Calculated properties

Calculations on ThGeO4 (I41/amd) with Boltzmann equation in PBEsol yield a PBEsol mean lattice thermal conductivity κ_L at 600 K of 5.09 W m⁻¹ K⁻¹.